Calculated properties

With r2SCAN meta-GGA, we obtain for an O atom (bonded to 3 In; to 3 In and 1 Ga without the defect; 2.46 Å from the defect) at an O vacancy (charge +2; the missing O was bonded to 4 In; nearest metals In at 2.5 Å, In at 2.6 Å, In at 2.7 Å, In at 2.8 Å and Ga at 2.9 Å) in amorphous In-Ga mixed oxide with a molar In-to-Ga ratio of 3:1 (remark: not checked against measurements; a learned potential made the glass; without the cell's charged background, about 0.2 eV higher per unit of positive charge; with the core hole its sign may differ) an initial-state O 1s binding energy relative to the average for oxygen in the defect-free film of -0.40 eV and an initial-state O 1s core-level binding energy shift relative to the same atom in the defect-free structure of 0.06 eV.